Computed values

When the (120) surface of Ba24CrZr5O36 (P-1) is calculated with r²SCAN, the surface energy is 0.67 J/m².